First-principles data

When F on O's site next to a vacancy of Hf in HfSiO4 (I41/amd) (charge -1, atom: O with 1 O at 1.49 Å and 1 Si at 1.70 Å, 1.9 Å from the defect) is calculated with PBEsol ΔSCF on r2SCAN geometries (remark: such values missed their lab check; less sure, as charge may have moved towards the hole), the O 1s XPS chemical shift relative to the defect-free host is 1.39 eV.